r²SCAN gives Ti4Fe5Zn [P4/mmm] a mean Bader basin volume (Ti) of 10.2 Å³, a mean Bader basin volume (Fe) of 16.1 Å³ and a mean Bader basin volume (Zn) of 13.2 Å³.

r²SCAN predicts that TiFe6P4 [P-6m2] has a mean Bader basin volume (Ti) of 9.9 Å³, a mean Bader basin volume (Fe) of 10.0 Å³ and a mean Bader basin volume (P) of 14.5 Å³.